rhombohedral Sc<sub>8</sub>P<sub>3</sub>Te<sub>3</sub>Se (R-3m) | r²SCAN | average partial charge on scandium by Bader partitioning: 1.51 e | average partial charge on phosphorus by Bader partitioning: -2.13 e | average partial charge on tellurium by Bader partitioning: -1.40 e | average partial charge on selenium by Bader partitioning: -1.49 e
Ti4NbRu3 (Pmmm) | r²SCAN | average partial charge on titanium by Bader partitioning: 1.27 e | average partial charge on niobium by Bader partitioning: -0.36 e | average partial charge on ruthenium by Bader partitioning: -1.58 e
monoclinic PbUV<sub>2</sub>O<sub>9</sub> (P2<sub>1</sub>/c) | r²SCAN | average partial charge on lead by Bader partitioning: 1.58 e | average partial charge on uranium by Bader partitioning: 3.08 e | average partial charge on vanadium by Bader partitioning: 2.27 e | average partial charge on oxygen by Bader partitioning: -1.02 e
orthorhombic Y<sub>4</sub>Au<sub>3</sub>Ga (Pmm2) | r²SCAN | average partial charge on yttrium by Bader partitioning: 1.71 e | average partial charge on gold by Bader partitioning: -1.81 e | average partial charge on gallium by Bader partitioning: -1.38 e
hexagonal YMg<sub>6</sub>Ag<sub>4</sub> (P-6m2) | r²SCAN | average partial charge on yttrium by Bader partitioning: 1.59 e | average partial charge on magnesium by Bader partitioning: 1.41 e | average partial charge on silver by Bader partitioning: -2.52 e
orthorhombic Ge<sub>2</sub>O<sub>3</sub>(SO<sub>4</sub>) (Pmn2<sub>1</sub>) | r2SCAN+rVV10 | average partial charge on germanium by Bader partitioning: 2.56 e | average partial charge on sulfur by Bader partitioning: 3.97 e | average partial charge on oxygen by Bader partitioning: -1.30 e
Na2PdPtO4 (P2/m) | r²SCAN | average partial charge on sodium by Bader partitioning: 0.87 e | average partial charge on palladium by Bader partitioning: 0.81 e | average partial charge on platinum by Bader partitioning: 1.56 e | average partial charge on oxygen by Bader partitioning: -1.03 e
monoclinic Ca<sub>4</sub>Rh<sub>4</sub>Si<sub>3</sub> (C2/c) | r²SCAN | average partial charge on calcium by Bader partitioning: 1.35 e | average partial charge on rhodium by Bader partitioning: -1.34 e | average partial charge on silicon by Bader partitioning: -0.02 e
orthorhombic SrPdZn<sub>2</sub>In (Imm2) | r²SCAN | average partial charge on strontium by Bader partitioning: 1.40 e | average partial charge on palladium by Bader partitioning: -1.03 e | average partial charge on zinc by Bader partitioning: -0.20 e | average partial charge on indium by Bader partitioning: 0.02 e
monoclinic Au<sub>3</sub>Sn<sub>2</sub>Sb<sub>2</sub> (C2/m) | r2SCAN+rVV10 | average partial charge on gold by Bader partitioning: -0.70 e | average partial charge on tin by Bader partitioning: 0.68 e | average partial charge on antimony by Bader partitioning: 0.36 e
monoclinic Ba<sub>8</sub>NiIn<sub>2</sub> (C2/m) | r²SCAN | average partial charge on barium by Bader partitioning: 0.69 e | average partial charge on nickel by Bader partitioning: -1.63 e | average partial charge on indium by Bader partitioning: -1.94 e
monoclinic Li<sub>4</sub>IrTcO<sub>6</sub> (C2) | r²SCAN | average partial charge on lithium by Bader partitioning: 0.90 e | average partial charge on iridium by Bader partitioning: 1.51 e | average partial charge on technetium by Bader partitioning: 2.08 e | average partial charge on oxygen by Bader partitioning: -1.20 e
Li3PaNp2Te6 (C2/m) | r2SCAN+rVV10 | average partial charge on lithium by Bader partitioning: 0.91 e | average partial charge on protactinium by Bader partitioning: 1.81 e | average partial charge on neptunium by Bader partitioning: 1.59 e | average partial charge on tellurium by Bader partitioning: -1.28 e
lead samarium aluminum oxide Pb2SmAl3O8 (Pn-3m) | r²SCAN | average partial charge on lead by Bader partitioning: 1.35 e | average partial charge on samarium by Bader partitioning: 2.25 e | average partial charge on aluminum by Bader partitioning: 2.57 e | average partial charge on oxygen by Bader partitioning: -1.58 e
monoclinic K<sub>3</sub>PrPm<sub>2</sub>O<sub>6</sub> (C2/m) | r²SCAN | average partial charge on potassium by Bader partitioning: 0.81 e | average partial charge on praseodymium by Bader partitioning: 2.11 e | average partial charge on promethium by Bader partitioning: 2.10 e | average partial charge on oxygen by Bader partitioning: -1.46 e
monoclinic YIn<sub>5</sub>I<sub>8</sub> (C2) | r2SCAN+rVV10 | average partial charge on yttrium by Bader partitioning: 1.97 e | average partial charge on indium by Bader partitioning: 0.64 e | average partial charge on iodine by Bader partitioning: -0.65 e
Ta4Nb2Fe7 (R-3m) | r²SCAN | average partial charge on tantalum by Bader partitioning: 0.48 e | average partial charge on niobium by Bader partitioning: 0.79 e | average partial charge on iron by Bader partitioning: -0.50 e
Sr8Sc (I4/mmm) | r²SCAN | average partial charge on strontium by Bader partitioning: 0.33 e | average partial charge on scandium by Bader partitioning: -2.64 e
orthorhombic Sr<sub>2</sub>RhAs (Amm2) | r2SCAN+rVV10 | average partial charge on strontium by Bader partitioning: 1.30 e | average partial charge on rhodium by Bader partitioning: -1.27 e | average partial charge on arsenic by Bader partitioning: -1.33 e
orthorhombic Cr<sub>2</sub>MnAuN (Pmm2) | r²SCAN | average partial charge on chromium by Bader partitioning: 1.05 e | average partial charge on manganese by Bader partitioning: 1.02 e | average partial charge on gold by Bader partitioning: -1.41 e | average partial charge on nitrogen by Bader partitioning: -1.70 e
AgGeTeSe (P4mm) | r2SCAN+rVV10 | average partial charge on silver by Bader partitioning: 0.35 e | average partial charge on germanium by Bader partitioning: 0.49 e | average partial charge on tellurium by Bader partitioning: -0.24 e | average partial charge on selenium by Bader partitioning: -0.60 e
tetragonal BaAg<sub>4</sub>Sb<sub>3</sub> (P4/mmm) | r2SCAN+rVV10 | average partial charge on barium by Bader partitioning: 1.32 e | average partial charge on silver by Bader partitioning: -0.07 e | average partial charge on antimony by Bader partitioning: -0.34 e
monoclinic Ca<sub>2</sub>Al<sub>5</sub> (C2/m) | r²SCAN | average partial charge on calcium by Bader partitioning: 1.30 e | average partial charge on aluminum by Bader partitioning: -0.52 e
Li3CuP3 (C2/m) | r²SCAN | average partial charge on lithium by Bader partitioning: 0.88 e | average partial charge on copper by Bader partitioning: 0.11 e | average partial charge on phosphorus by Bader partitioning: -0.92 e